DFT results

CH2N* → HCN* + H* on Al-terminated θ-CuAl2(001) with 8.2 N/nm² preadsorbed (simulation cell of 1.46 nm² in the surface plane) was studied in r2SCAN+rVV10//rev-vdW-DF2 (remark: the same calculation in rev-vdW-DF2 missed its lab check on clean surfaces' barriers; the surface itself rearranges; the layer rearranges into a higher form than its reference, and a lower one may exist; the layer has a lower arrangement that the search missed; the search may have missed a lower arrangement of the layer; may include a further rebuilding of the surface), where its activation barrier from the adsorbed reactant equals 0.94 eV.
the reaction CH3CH2I* → CH3CHI* + H* on Ru(0001) precovered with 2.9 tmm per nm² (1.02 nm² cell, tmm: trimethylenemethane) was studied in RPBE//rev-vdW-DF2 (remark: further bonds break past the saddle; the reactant is unbound in this method, so this means little), where its activation barrier from the adsorbed reactant equals 2.99 eV.
Within rev-vdW-DF2, Si3H8* → SiH3SiHSiH3* + H* on Si-terminated PtSi(011) (b < a < c) with 15.8 Si nm⁻² preadsorbed (simulation cell of 1.58 nm² in the surface plane) (remark: this method missed its lab check on clean surfaces' barriers; the surface itself rearranges; the search may have missed a lower arrangement of the layer) is found to have an activation barrier from the adsorbed reactant of 0.58 eV, an energy of the transition state relative to the gas-phase reactant of 0.02 eV and an energy of the transition state less that on the clean surface, both relative to the gas of 0.35 eV.
Within optB88-vdW//rev-vdW-DF2, the bond scission of adsorbed CH3CH(CH3)NCHCHNC(CH3)CH3 that gives CH3C(CH3)NCHCH* and CH3CH(CH3)N* on the Al-terminated (10-11) surface of Ni2Al3 (remark: the same calculation in rev-vdW-DF2 missed its lab check) is found to have an activation barrier from the adsorbed reactant of 1.10 eV.